{"compound": "the gas-phase reaction Ag(hfac)(vtms) → Ag(hfac) + SiMe3(vinyl)", "system": "hfac: hexafluoroacetylacetonato, vtms: vinyltrimethylsilane", "method": "a collision-limit estimate on PBE0-D3(BJ)", "remark": "not checked against measurements", "log10 of the upper limit to the high-pressure-limit rate constant (s⁻¹) at 200 °C": 4.6, "log10 of the upper limit to the high-pressure-limit rate constant (s⁻¹) at 300 °C": 7.2, "log10 of the upper limit to the high-pressure-limit rate constant (s⁻¹) at 400 °C": 9.1}
{"compound": "2H-WS₂", "system": "Li_W, growth conditions chosen to minimise the dopant's formation energy, chemical potentials of -2.27 eV (Li) and -2.74 eV (W) referenced to the elements", "method": "r²SCAN+rVV10 with HSE06 band edges", "remark": "the defect may not keep this charge in a larger cell; an unsure finite-size correction; not checked against measurements", "E_f(q = -4, EF = E_VBM) [eV]": 8.41}
{"compound": "an isolated pair of neutral P and Co atoms", "system": "lowest electronic state found, relative to the separate atoms", "method": "scalar-relativistic CCSD(T)", "remark": "not checked against measurements; less sure, as one determinant describes the pair poorly", "interatomic potential at 1.8 Å [eV]": -1.018}
{"compound": "gas-phase reaction Si(CH3)3(NHSi(CH3)3) + SiH(OSiH3)3 → Si(CH3)3(Si(OSiH3)3) + Si(CH3)3(NH2)", "system": "second reactant: a molecular model of a hydride; surface modeled: silica", "method": "r²SCAN-D4//ωB97X-D3(BJ)", "remark": "not checked against measurements", "298 K reaction enthalpy [kJ mol⁻¹]": 80.5}
{"compound": "CNH adsorbed on Si-terminated PtSi(011) (axes b < a < c)", "method": "RPBE//rev-vdW-DF2", "remark": "the same calculation in rev-vdW-DF2 missed its lab check", "ΔE_form with CH₄, NH₃ and H₂ gases as the energy reference [eV]": 3.07}
{"compound": "non-crystalline In₂O₃", "system": "O atom (bonded to 4 In; 3.48 Å from the defect) at interstitial H (charge -1; as H on metal; nearest metals In at 1.9 Å, In at 1.9 Å, In at 2.7 Å, In at 2.7 Å and In at 3.4 Å)", "method": "LAK on r²SCAN geometries", "remark": "such values missed their lab check; a learned potential made the glass; usually not the lowest form at this charge; includes a lasting rearrangement of the glass", "nuclear quadrupole coupling constant C_Q of ¹⁷O [MHz]": -2.57}
{"compound": "adsorbed Ru monomer on compressively strained Mo(110) (1.5%, biaxial)", "method": "RPBE", "remark": "the same calculation in r2SCAN+rVV10 missed its lab check on metal adatoms", "adsorption energy referenced to the isolated gas-phase atom (negative if bound) [eV]": -5.757}
{"compound": "otherwise clean Si(001)-(2×1) with one subsurface P atom directly below the reaction site", "system": "reaction H* + H* → H2(g) (recombinative desorption) at neighbouring atoms of two dimers in one row (Si-H and Si-H), 2.36 nm² surface cell", "method": "transition-state theory on rev-vdW-DF2//r²SCAN+rVV10", "remark": "r2SCAN+rVV10 missed its lab check on barriers; a bare dimer is flat rather than buckled in some state; its electronic state is in doubt", "log10 of k in 1/s for the activated step at a temperature of 400 °C": -3.6, "log10 of k in 1/s for the activated step at a temperature of 600 °C": 0.3, "log10 of k in 1/s for the activated step at a temperature of 800 °C": 2.8, "log10 of k in 1/s for the activated step at a temperature of 1000 °C": 4.5}
{"compound": "gaseous GaCl(NMe2)", "system": "name: chloro(dimethylamido)gallium", "method": "ωB97X-D3(BJ)", "q_Hirshfeld(Ga) [e]": 0.40, "q_Hirshfeld(Cl) [e]": -0.24, "partial charge of the N(CH₃)₂ ligand by Hirshfeld partitioning [e]": -0.15, "unpaired spin population on gallium from Hirshfeld analysis": 0.75, "unpaired spin population on chlorine from Hirshfeld analysis": 0.13, "Hirshfeld spin density on the NMe2 ligand": 0.13}
{"compound": "SiGe (F-43m) at a substitutional Bi doping level of 3.7×10²⁰ cm⁻³ (Ge-site dopant fraction x = 1.56%)", "system": "non-SOC calculation, ordered alloy host at its undoped r2SCAN lattice constants, periodic neutral impurity array", "method": "DFT-r2SCAN", "remark": "not checked against measurements", "Fermi energy measured from the bottom of the conduction band in the dopant-free host with as many added electrons and a uniform neutralizing background [eV]": 0.150}
{"compound": "BH₃ adsorbed on the Ir(111)(2×2)-O surface with O in fcc hollows at 1/4 ML", "system": "intact molecule, surface coverage 0.98 nm^-2", "method": "r²SCAN+rVV10", "remark": "not checked against measurements; at best metastable, as a reacted form is lower in r2SCAN+rVV10", "Ead referenced to 0.5 B₂H₆ [eV]": -0.82}
{"compound": "Pca2₁ ZrO₂ with 3.12% Ca on cation sites, compensated by vacancies on 1.56% of O sites", "system": "epitaxially strained to the (111) plane of the polar phase at +1% biaxial strain, in its own lowest-energy orientation, single Zr₃₁CaO₆₃ SQS", "method": "DFT-r2SCAN", "remark": "not checked against measurements", "energy difference from the polar Pca2_1 film, E − E_film(Pca2_1) [meV per formula unit]": 0.0}
{"compound": "an isolated pair of neutral Co and Tl atoms", "system": "lowest electronic state found, relative to the separate atoms", "method": "scalar-relativistic PBE0", "remark": "not checked against measurements", "interatomic potential at 0.8 Å [eV]": 467.9, "interatomic potential at 0.9 Å [eV]": 288.0}
{"compound": "P21/c HfO₂ with 6.25% of the cations replaced by Ca, charge-balanced by O vacancies at 3.12% site concentration", "system": "epitaxially strained to the (001) plane of the polar phase at +2% biaxial strain, in its own lowest-energy orientation, single Hf₃₀Ca₂O₆₂ SQS", "method": "DFT (LDA)", "remark": "not checked against measurements", "mean static k value at fixed strain": 16.9, "out-of-plane static dielectric constant at constant strain, long and twofold axes lying in the film plane": 18.9, "average ion-clamped dielectric constant ε∞": 4.83, "minimum principal static dielectric constant (clamped, constant strain)": 14.6, "middle principal static relative permittivity at fixed strain": 17.2, "largest principal static relative permittivity ε^S": 19.0}
{"compound": "bare β-Si₃N₄ (0001) surface", "system": "C atom (in C4H11NSi; bonded to 3 H and N; C-N 1.51 Å) of reacted SiMe3(NMe2) (split into C4H11NSi (on N and Si), H (on N) and CH3 (on Si)), surface coverage 0.67 nm⁻²", "method": "HSE06 ΔSCF on r²SCAN+rVV10 geometries", "remark": "not checked against measurements; the surface is metastable, as it has a lower form; other products may be lower", "C 1s core-level shift relative to C bonded to 3 H and one N in gas-phase SiMe3(NMe2) [eV]": 0.67}
{"compound": "α-cristobalite SiO₂ (101) with silanol number αOH = 4.9 nm⁻² (single silanols)", "system": "C atom (in C7H15N2, which has no bond to the surface; bonded to 3 H and C; one of 2 alike) of reacted N,N'-dimethyl-2,4-pentanediimine (enamine) (turned into C7H15N2 (with H from the slab, with no bond to the surface)), surface coverage 0.61 nm⁻²", "method": "HSE06 ΔSCF on r²SCAN+rVV10 geometries", "remark": "not checked against measurements; other products may be lower", "core-level C 1s binding-energy shift (relative to C bonded to 3 H and C in gaseous Hnacnac, 1.50 Å from its heavy neighbour) [eV]": 0.50}
{"compound": "ferroelectric LiTaO₃", "system": "Mgᵢ", "method": "DD-RSH-CAM", "remark": "a lower state may be missing; the guest may have taken a host atom's site; this method missed its lab check", "(+/2+) double donor level above the valence band [eV]": 5.97, "(+/2+) double donor level below the conduction band [eV]": 0.65}
{"compound": "hydroxylated α-Al₂O₃(0001) surface with 15.3 bridging OH groups per nm²", "system": "band of the rock of CH3 bonded to Si (mixed with the bend of OH bonded to two Al; the highest in wavenumber of 3 such; 3 modes per cell) at the reacting site after the step O-H* + SiMe3Cl → O-SiMe3* + HCl, cell area 1.4 nm²", "method": "HSE06-D3(BJ)", "remark": "such values missed their lab check in r2SCAN+rVV10; the product may have lower forms", "intensity-weighted mean harmonic frequency [1/cm]": 843}
{"compound": "adsorbed copper cluster of 2 atoms on clean GaAs(110)", "system": "energetically preferred flat adsorption geometry", "method": "r²SCAN+rVV10", "shortest Cu-Cu distance in the cluster [Å]": 2.32, "closest contact with a surface As atom [Å]": 2.34, "Q_Bader of the cluster [e]": 0.23, "net Hirshfeld spin moment of the cluster [μB]": 0.0, "metal–support adhesion energy of the whole cluster, with the free cluster held in its adsorbed shape (positive if bound) [eV]": 3.89}
{"compound": "a-GaZnO (Ga:Zn = 1:5)", "system": "O atom (bonded to 4 Zn; 3.63 Å from the defect) at interstitial H (charge +1; as a hydroxyl; nearest metals Zn at 2.6 Å, Zn at 2.7 Å, Zn at 2.8 Å, Zn at 3.0 Å and Zn at 3.0 Å)", "method": "LAK on r²SCAN geometries", "remark": "such values missed their lab check; a learned potential made the glass; includes a lasting rearrangement of the glass", "nuclear quadrupole coupling constant C_Q of ¹⁷O [MHz]": -2.25}
{"compound": "GeH(SiH₃)₂-H + HF (Ge-H cleavage in water, SiGe cluster model)", "system": "3 additional explicit water molecules, 1 M etchant, direct pathway without adduct formation", "method": "ωB97M-V/SMD//B3LYP-D4", "remark": "this method missed its lab check", "electronic complexation energy (reactant complex minus separated reactants) [kJ mol⁻¹]": -18.3, "electronic energy of the transition state relative to the separated reactants (Ge-F forms, Ge-H breaks and 4 H transfers) [kJ/mol]": 102.9, "electronic energy change from the isolated reactants to the product complex [kJ mol⁻¹]": -5.6}
{"compound": "clean (100)-oriented TiN surface", "system": "inhibitor layer of ethanol (bound by EtOH → C2H5O* + ½ H2), 1.78 nm² supercell", "method": "r²SCAN+rVV10", "remark": "this method missed its lab check on layers' densities and losses", "differential adsorption reaction energy per molecule, 0 → 0.6 molecules/nm² (negative = exothermic) [eV]": -1.43, "differential adsorption reaction energy per molecule, 0.6 → 1.1 molecules/nm² (negative = exothermic) [eV]": -1.52, "differential adsorption reaction energy per molecule, 1.1 → 2.2 molecules/nm² (negative = exothermic) [eV]": -1.56, "differential adsorption reaction energy per molecule, 2.2 → 2.8 molecules/nm² (negative = exothermic) [eV]": -1.54, "differential adsorption reaction energy per molecule, 2.8 → 3.9 molecules/nm² (negative = exothermic) [eV]": -1.63, "differential adsorption reaction energy per molecule, 3.9 → 4.5 molecules/nm² (negative = exothermic) [eV]": -1.61}
{"compound": "cubic NiAl", "space_group": "Pm-3m", "system": "V_Al", "method": "PBEsol + transition-state theory with r²SCAN vibrations", "remark": "the same calculation in r2SCAN missed its lab check on diffusion in compounds; its lowest form is Ni vacancy plus Ni on Al's site", "log10 of the defect diffusion coefficient in cm²/s at 300 °C": -19.0}
{"compound": "wurtzite GaN", "space_group": "P63mc", "system": "Ir on Ga's site", "method": "DFT-HSE06", "shortest Ir–N bond length, q = +2 [Å]": 1.91, "Ir off-site displacement, q = +2 [Å]": 0.08, "shortest Ir–N bond length, q = +1 [Å]": 1.97, "Ir off-site displacement, q = +1 [Å]": 0.11, "shortest Ir–N bond length, q = 0 [Å]": 2.03, "Ir off-site displacement, q = 0 [Å]": 0.01}